DFT results

Q: What does HSE06+D3(BJ) give for an In_i⁰ center in ordered InTe0.5Se0.5 in P-3m1, trigonal (32 atoms per supercell)?
A: The calculated maximum gap around the Fermi energy is 0.849 eV and the calculated HOMO-LUMO energy gap ΔEHL is 0.000 eV.